DFT results

CaNi2Si2 (space group No. 139)
functional: SCAN
volume: 15.0 Å3/atom